DFT results

| compound | symmetry | case | theory | remark | substitution energy [eV] |
|---|---|---|---|---|---|
| Na3GaF6 | R-3 | Pb substituting for Ga, 1 in 4 | r²SCAN+rVV10 | - | 4.33 |
| Zn₅PdMg₂ | I4/mmm | Cu at the Mg position, 1 in 8 | r²SCAN+rVV10 | doubtful: the k-mesh, or the interpolation on it, may be too coarse | 0.05 |
| SnIn₃Pd₁₂ | P4/mmm | Hg at the In position (site 1 of 2), 1 in 6 | PET-OMAD-S (machine-learned potential) | - | 1.21 |
| cubic Al₃Ti | - | Au at the Al position, 1 in 24 | optB88-vdW | doubtful: it includes the strain energy of another functional's geometry | -1.01 |
| B2 VRu | Pm-3m | Si substituting for V, 1 in 16 | HSE | - | -2.29 |
| TiScMgS₄ | Imma | Hf at the Ti position, 1 in 4 | GGA-PBEsol | - | -0.64 |
| Hg₄MgTe₅ | Cm | Sb at the Te position (site 5 of 5), 1 in 15 | PET-OMAD-S (machine-learned potential) | - | 0.96 |
| rock-salt YN | Fm-3m | Pd substituting for Y, 1 in 16 | r²SCAN | - | 6.42 |
| chalcopyrite SnZnN₂ | - | Se at the N position, 1 in 16 | PBEsol+D3 | doubtful: it includes the strain energy of another functional's geometry | 1.45 |
| WZn₂MnO₆ | R3 | Cd at the Mn position, 1 in 4 | HSE | not the ground state; doubtful: it includes the strain energy of another functional's geometry | 1.79 |
| SnZrHf₂Se₈ | P3m1 | Sb at the Se position (site 2 of 8), 1 in 24 | r²SCAN+rVV10 | doubtful | 2.71 |
| SnCoRhTi | F4̄3m | Zn at the Sn position, 1 in 8 | r²SCAN | not the ground state | 0.18 |